DFT results

HgAg2GeTeS3 in No. 1; HSE06; computed Eg 1.4 eV